monoclinic Cu2AgAu2Pd2 (C2/m, #12); r²SCAN; a-axis lattice constant 8.872 angstrom; b 4.001 angstrom; c 5.955 angstrom
CdCaCs2I6, slab cut parallel to the (10-10) plane, t ≈ 7 Å, outermost I atoms replaced with Cl; HISS; theoretical band gap 4.4 eV
trigonal NiCo2Fe3 (P3m1, #156), (11-20) facet, d_slab = 7.3 Å; r²SCAN (remark: not the ground state); surface formation energy 2.4 J/m2
monoclinic titanium trisulphide (TiS3) (P21/m, #11), Li_Ti, 1/8 substitution; SOGGA; theoretical HOMO-LUMO gap 0.000 eV
Hf4Sb2AsP (P-3m1), neutral As-on-Sb antisite, 32-atom cell; GGA-PBEsol (remark: doubtful); DOS within ~0.4 eV of EF 0.254 states/eV per atom
orthorhombic Al2Cu3Y (Cmcm, #63), neutral Al_Y, 24-atom supercell; HSE; DOS within ~0.4 eV of EF 0.341 states/eV per atom
monoclinic ordered CdS0.4Se0.6 (Cm, #8), neutral V_Se (site 1 of 3), 30-atom cell, chemical potentials of the pure elements; HSE; energy of formation 3.1 eV
hexagonal BiCuBa (P63/mmc, #194), neutral V_Cu, 24-atom cell, chemical potentials of the pure elements; MS-B86bl (remark: doubtful: it includes the strain energy of another functional's geometry); energy of formation 0.1 eV
monoclinic VZr2Te6 (C2/m, #12); HSE06+D3(BJ); magnetization M 0.2 μB/atom
hexagonal InZr4C2Se (P-6m2, #187), neutral In_Se, 32-atom cell, chemical potentials of the pure elements; r²SCAN; energy of formation 4.1 eV
trigonal manganese(II) fluorosulfate (MnS2O6F2) (P-3, #147), 2D sheet, layer number N = 1; r2SCAN+rVV10; cleavage energy Ecl 0.2 J/m2
Ti4NbGa3 (I4/mmm), (100) surface, 10.9 Å film; r2SCAN+SOC (remark: doubtful: it includes the strain energy of another functional's geometry); surface formation energy 1.9 J/m2
Ca2Al2O5 (Ima2), Nb substituting for Al (4-fold site), 1 in 8; GGA-PBEsol; theoretical largest Eg near the Fermi energy 2.026 eV; theoretical HOMO-LUMO gap 1.298 eV
Mg4La2IrRh (Amm2); r²SCAN; formation energy per atom -0.5 eV/atom
TaWS2Se2 (P3m1), In substituting for W, 1 in 4; TPSS; DOS within ~0.4 eV of EF 0.560 states/eV per atom
trigonal Co3Fe2Ge (P-3m1, #164), neutral Co_Fe, 36-atom cell, chemical potentials of the pure elements; SevenNet-l3i5 (machine-learned potential); energy of formation 0.5 eV
CsPrS2 (R-3m), (11-20) surface, 4.2 Å film; HSE (remark: doubtful: this k-mesh is coarse for a metal); VBM depth below vacuum 5.3 eV
trigonal carborundum (SiC) (P3m1, #156), Ir_Si (site 5 of 5), 1/20 substitution; GGA-PBEsol; ΔE_sub 4.5 eV
orthorhombic TiNaCsO3 (Cmcm, #63), P_O (6-fold site), 1/18 substitution; TM; theoretical HOMO-LUMO gap 0.751 eV
Sr2InSbO6 (C2/m), neutral Sr vacancy, 30-atom cell; r²SCAN; average outward movement of the atoms coordinating the defect site 0.217 angstrom; displacement d_max of the most displaced host atom 0.251 angstrom
orthorhombic AlCoFe2 (Pmmm, #47), Si_Al, 1/8 substitution; PBEsol+DMFT; max. long-lived d moment (PM state) 2.269 μB; largest instantaneous d-shell moment m_inst 2.573 μB
AlB2-type manganese diboride (P6/mmm, #191), Cu_Mn, 1/8 substitution; DFT-LDA; DOS within ~0.4 eV of EF 0.361 states/eV per atom; electron spin polarization in an energy window around EF 20.72 %; net spin magnetisation per cell 3.501 μB; max. atomic spin moment ms 2.414 μB
rhombohedral AlZn2Ca4 (R-3m, #166), (10-11) facet, d_slab = 8.7 Å; HSE; DOS within ~0.2 eV of EF 0.569 states/eV per atom
Pd2Ni3GeSi3 (Amm2), (010) surface, 5.4 Å film; GGA-PBEsol; work function Φ 4.9 eV
monoclinic ordered Hg0.5Zn0.5S0.5Se0.5 (Cm, #8); r²SCAN; electron effective mass m* 0.07 m_e
V2Ta Laves phase (Fd-3m, #227); WC; DOS within ~0.4 eV of EF 1.374 states/eV per atom
monoclinic GaSnF5 (C2/c, #15), Tl_Sn, 1/4 substitution; AM05 (remark: doubtful: it includes the strain energy of another functional's geometry); ΔE_sub 1.5 eV
trigonal SnHf2S5Te (P3m1, #156), neutral Te_i, 36-atom supercell; rVV10 (remark: doubtful); DOS within ~0.4 eV of EF 0.128 states/eV per atom
tetragonal W8Ti (I4/mmm, #139), (100) facet, d_slab = 9.5 Å; GGA-PBEsol; theoretical band gap 0.0 eV
tetragonal Ti2GeO6 (P42/mnm, #136), Hf_Ti, 1/8 substitution; GGA-PBEsol; theoretical largest Eg near the Fermi energy 1.383 eV; theoretical HOMO-LUMO gap 1.383 eV
rhombohedral nickel(II) stannate (NiSnO3) (R3c, #161), Cu_Ni, 1/8 substitution; HSE12s; theoretical HOMO-LUMO gap 3.118 eV; net spin magnetisation per cell 1 μB; max. atomic spin moment ms 1.764 μB
monoclinic Zr8C3N4 (C2/m, #12), neutral V_Zr (next to 3 C and 3 N), 30-atom supercell; r²SCAN; DOS within ~0.4 eV of EF 0.283 states/eV per atom